First-principles data

adsorbate-free Mo(110), O atom (bonded to C, and to 3 Mo of the surface) of intact adsorbed acetone, θ = 0.89 nm⁻² / r2SCAN+rVV10 / bonded O–C distance: 1.46 Å / distance from O to the nearest surface Mo atom: 2.14 Å / longest O–Mo(surf) bond length: 2.24 Å / height relative to the topmost heavy atom of the surface before adsorption: 1.4 Å